Computed values

With RPBE on r²SCAN+rVV10 geometries, we obtain for single Bi atom on freestanding 1H-WS2 monolayer with two adjacent S vacancies in the top S layer (remark: not checked against measurements) an activation energy for passing through the sheet from above, starting from the landing site of 7.87 eV and a permeation barrier through the sheet from the lower side, relative to the adsorption site where the atom lands of 5.93 eV.